{"compound": "Nb6Co7 μ phase", "method": "hybrid DFT (HSE06)", "computed band gap [eV]": 0.0}
{"compound": "C2H9N4O4P", "space_group": "Cc", "method": "r2SCAN+D3(BJ)", "computed band gap [eV]": 5.3}
{"compound": "WCl6", "space_group": "R-3", "system": "at 1.5 GPa", "method": "rev-vdW-DF2", "computed band gap [eV]": 1.4}
{"compound": "Y4Zn3In", "space_group": "R-3m", "method": "DFT (r2SCAN)", "computed band gap [eV]": 0.0}
{"compound": "Cs2Li2HfS4", "space_group": "C222", "method": "evGW@r2SCAN", "computed band gap [eV]": 5.6}
{"compound": "H2CdF4", "space_group": "C2/m", "method": "hybrid DFT (HSE06)", "computed band gap [eV]": 6.7}
{"compound": "PtAg3", "space_group": "Pm-3m", "system": "at 4 GPa", "method": "hybrid DFT (HSE06)", "computed band gap [eV]": 0.0}
{"compound": "C5H12Cl2N2Pd", "space_group": "P212121", "system": "at 4.5 GPa", "method": "hybrid DFT (HSE06)", "computed band gap [eV]": 3.7}
{"compound": "ordered In0.8Al0.2P0.6Sb0.4", "space_group": "I-4m2", "method": "WC", "remark": "doubtful: the gap is so narrow that the bands may be crossed or inverted", "computed band gap [eV]": 0.1}
{"compound": "Pb4GeTe5", "space_group": "I4", "method": "mBEEF", "computed band gap [eV]": 1.1}
{"compound": "Ta2WCo9", "space_group": "R3m", "method": "DFT (r2SCAN)", "computed band gap [eV]": 0.0}
{"compound": "CuGa4AlTe8", "space_group": "P-42m", "method": "hybrid DFT (HSE06)", "computed band gap [eV]": 1.1}